Simulation summary

At the DFT (r2SCAN) level, Cu2AgAl3S6 (C2) shows a Cu–neighbour distance averaged over the 4 closest atoms of 2.305 angstrom and an Ag–neighbour distance averaged over the 4 closest atoms of 2.495 angstrom.
According to DFT (r2SCAN), CuCoBa4O6 (C2/m, #12) has a Cu–neighbour distance averaged over the 4 closest atoms of 2.211 angstrom and a Co–neighbour distance averaged over the 4 closest atoms of 1.846 angstrom.
According to DFT (PBEsol), Ni3Ag2CuO6 (C2/m, #12) has a Cu–neighbour distance averaged over the 4 closest atoms of 2.214 angstrom and an Ag–neighbour distance averaged over the 4 closest atoms of 2.321 angstrom.
According to DFT (r2SCAN), SnCdCu2STe3 (Cm, #8) has a Cu–neighbour distance averaged over the 4 closest atoms of 2.524 angstrom.